Computed values

At the r2SCAN level, KCu2Cl4F [#2] shows a calculated least direct gap of 0.19 eV.

According to HSE06, Hf2N2Se [Immm] has a calculated least direct gap of 2.93 eV, a density of 8.80 g/cm³ and an energy above competing phases of 37 meV/atom.

At the HSE06 level, La2LuB3N6 [#2] shows a calculated least direct gap of 3.45 eV.

According to r²SCAN+rVV10, Bi2ZrO5 [#2] has a calculated least direct gap of 2.61 eV.

At the HSE06 level, (NO2)2Zr4(NO3)(PO4)2(OH)F10 [#1] shows a calculated least direct gap of 3.99 eV and a calculated band gap with spin-orbit coupling of 3.98 eV.

At the HSE06 level, SrCaMnGeO6 [#7] shows a calculated least direct gap of 2.11 eV and a calculated band gap with spin-orbit coupling of 1.94 eV.

According to HSE06, CsMn4AsS3 [Cmcm] has a calculated least direct gap of 2.70 eV, a density of 3.21 g/cm³ and an energy above competing phases of 7 meV/atom.

At the r2SCAN level, Ba2SrAl2N4 [#33] shows a calculated least direct gap of 2.43 eV.

At the HSE06 level, Fe3ScO6 [R-3] shows a calculated least direct gap of 3.50 eV, a density of 4.91 g/cm³ and an energy above competing phases of 30 meV/atom.

According to HSE06+D3, MgCr(CO3)2 [#2] has a calculated least direct gap of 3.83 eV and a density of 3.39 g/cm³.

At the HSE06 level, BiMnSiO5 [#15] shows a calculated least direct gap of 3.73 eV and a calculated band gap with spin-orbit coupling of 3.71 eV.

According to HSE06, Sc2Ge2SeF13 [#2] has a calculated least direct gap of 3.04 eV and a calculated band gap with spin-orbit coupling of 3.03 eV.

At the HSE06 level, Hg2IF [P-421m] shows a calculated least direct gap of 2.69 eV and a calculated band gap with spin-orbit coupling of 2.57 eV.

At the HSE06 level, Si2O3NH [#144] shows a calculated least direct gap of 6.80 eV.

According to HSE06, Rb2HgO2 [#139] has a calculated least direct gap of 3.65 eV and a calculated band gap with spin-orbit coupling of 3.45 eV.

At the HSE06 level, InVO4 [Pban] shows a calculated least direct gap of 2.44 eV.

At the r²SCAN+rVV10 level, Mg3NTe2 [C2/m] shows a calculated least direct gap of 1.27 eV.

According to r²SCAN+rVV10, Hf2Se5 [#11] has a calculated least direct gap of 1.05 eV.

At the HSE06 level, 3R-NbS2 shows a calculated least direct gap of 0.70 eV.

According to HSE06, ZrNb2O6 [#136] has a calculated least direct gap of 1.15 eV, a density of 5.70 g/cm³ and an energy above competing phases of 84 meV/atom.

At the HSE06 level, AgMn2AlTe4 [#121] shows a calculated least direct gap of 2.77 eV and a calculated band gap with spin-orbit coupling of 2.45 eV.

At the HSE06 level, MgHgS2 [Pna21] shows a calculated least direct gap of 2.40 eV and a calculated band gap with spin-orbit coupling of 2.39 eV.

According to HSE06, Al2IrO6 [P-31m] has a calculated least direct gap of 1.64 eV.

According to r2SCAN, CuGe2O5 [#11] has a calculated least direct gap of 0.68 eV.